Simulation summary

[DFT (r2SCAN)] YScRuPd (F-43m): mean Bader charge (Y) = 1.58 e, mean Bader charge (Sc) = 1.54 e, mean Bader charge (Ru) = -1.68 e, mean Bader charge (Pd) = -1.43 e
[DFT (r2SCAN)] tetragonal HgZn(SCN)4 (I-4): field gradient Vzz (N) = -2.74 ×10²¹ V/m², field gradient's asymmetry (N) = 0.71, quadrupole coupling size (N) = 1.36 MHz, highest NQR line (N) = 1.26 MHz, field gradient Vzz (S) = 19.7 ×10²¹ V/m², field gradient's asymmetry (S) = 0.74
[r2SCAN+U] sarcopside-type Ni3(PO4)2: hole mass (at 8° from the normal to the ab plane) = 4.0 m_e, hole mass (along b) = 12 m_e, hole mass (at 8° from a) = 20 m_e
[hybrid DFT (HSE06)] monoclinic CaCuP2O7 (P21/c): calculated band gap = 4.30 eV